Computed values

crystal & space group & system & method & result \\
\hline
AgAu2In & F-43m & - & r²SCAN & lowest optical-branch frequency at the BZ center (negative for an imaginary mode) 85.74 cm⁻¹ \\
marcasite-type osmium diantimonide & - & +1% uniaxial strain along [100] & PET-OMat-S (machine-learned potential) & lowest optical-branch frequency at the BZ center (negative for an imaginary mode) 86.70 cm⁻¹ \\
molybdenum ditelluride (MoTe$_{2}$) & - & sheet, +4% biaxial strain in its plane & LDA & lowest optical-branch frequency at the BZ center (negative for an imaginary mode) 117.2 cm⁻¹ \\
Co3NiCu4 & C2 & - & EAM (force field) & lowest optical-branch frequency at the BZ center (negative for an imaginary mode) 122.1 cm⁻¹ \\
Hg$_{6}$SSe$_{5}$ & P3m1 & - & Stillinger-Weber (force field) & lowest optical-branch frequency at the BZ center (negative for an imaginary mode) 22.40 cm⁻¹ \\
hcp ruthenium & P6$_{3}$/mmc & -0.8% biaxial strain in the (10-10) plane & PW91 & lowest optical-branch frequency at the BZ center (negative for an imaginary mode) 195.0 cm⁻¹ \\
cubic RbCdF3 & Pm-3m & - & PBE+D3(BJ) & lowest optical-branch frequency at the BZ center (negative for an imaginary mode) 62.32 cm⁻¹; ε$_{∞}$ (isotropic average) 2.396; mean long-wavelength refractive index 1.548; birefringence Δn (n$_{e}$ − n$_{o}$) 0.000 \\
Pb$_{2}$SbTaO$_{6}$ & P4/mmm & - & MACE-MPA-0 (machine-learned potential) & lowest optical-branch frequency at the BZ center (negative for an imaginary mode) -173.7 cm⁻¹ \\
In4P3As & Amm2 & - & r²SCAN & lowest optical-branch frequency at the BZ center (negative for an imaginary mode) 48.40 cm⁻¹ \\
GeSi$_{3}$ & P$\bar{4}$m2 & - & r²SCAN & lowest optical-branch frequency at the BZ center (negative for an imaginary mode) 132.2 cm⁻¹ \\
gallium telluride (GaTe) & - & sheet & MACE-MPA-0 (machine-learned potential) & lowest optical-branch frequency at the BZ center (negative for an imaginary mode) 44.71 cm⁻¹ \\
BaFCl & F$\bar{4}$3m & - & GGA-PBE & lowest optical-branch frequency at the BZ center (negative for an imaginary mode) 84.48 cm⁻¹ \\
Pb$_{2}$AlTaO$_{6}$ & P4/mmm & -1% biaxial strain in the (001) plane & GGA-PBE & lowest optical-branch frequency at the BZ center (negative for an imaginary mode) 34.06 cm⁻¹; ε$_{∞}$ (isotropic average) 6.575; mean long-wavelength refractive index 2.564 \\
B20 cobalt monosilicide & P2$_{1}$3 & -3% biaxial strain in the (001) plane & PET-OMat-S+D3(BJ) (machine-learned potential) & lowest optical-branch frequency at the BZ center (negative for an imaginary mode) 203.7 cm⁻¹ \\
KLiTa2O6 & Cmmm & - & MACE-MPA-0+D3(BJ) (machine-learned potential) & lowest optical-branch frequency at the BZ center (negative for an imaginary mode) -237.5 cm⁻¹ \\
L12-ordered Cu$_{3}$Ag & - & - & r²SCAN & lowest optical-branch frequency at the BZ center (negative for an imaginary mode) 134.4 cm⁻¹ \\